Computed values

Within RPBE//rev-vdW-DF2, the reaction MoOF4(g) + 19/9 CH3CH(CH3)OH(g) → Mo(s) + 2 CH3C(CH3)O(g) + 1/3 CO2(g) + 4/9 H2O(g) + 4 HF(g) (remark: this method missed its lab check, putting depositions too far uphill) is found to have an E_elec(products) − E_elec(reactants) of 2.83 eV, a reaction Gibbs energy at 200 °C with all gaseous species at partial pressures of 1 bar of -0.01 eV, a reaction Gibbs energy at 300 °C with all gaseous species at partial pressures of 1 bar of -0.54 eV and a reaction Gibbs energy at 400 °C with all gaseous species at partial pressures of 1 bar of -1.08 eV. the reaction Ru(cymene)(chd)(g) + CH3OH(g) + 33/2 O2(g) → Ru(s) + 17 CO2(g) + 13 H2(g) (chd: 1,3-cyclohexadiene, cymene: p-cymene) was studied in rev-vdW-DF2 (remark: this method missed its lab check, putting depositions too far uphill), where its E_elec(products) − E_elec(reactants) equals -63.37 eV, its reaction Gibbs energy at 200 °C with all gaseous species at partial pressures of 1 bar equals -71.61 eV, its reaction Gibbs energy at 300 °C with all gaseous species at partial pressures of 1 bar equals -72.91 eV and its reaction Gibbs energy at 400 °C with all gaseous species at partial pressures of 1 bar equals -74.26 eV. Within r²SCAN+rVV10//rev-vdW-DF2, the reaction Ir(acac)3(g) + 9/2 H2(g) → Ir(s) + 3 CH3CHCH2(g) + 3 CH2CO(g) + 3 H2O(g) (acac: acetylacetonate) (remark: this method missed its lab check, putting depositions too far uphill) is found to have an E_elec(products) − E_elec(reactants) of 3.05 eV, a reaction Gibbs energy at 200 °C with all gaseous species at partial pressures of 1 bar of -0.53 eV, a reaction Gibbs energy at 300 °C with all gaseous species at partial pressures of 1 bar of -1.32 eV and a reaction Gibbs energy at 400 °C with all gaseous species at partial pressures of 1 bar of -2.09 eV.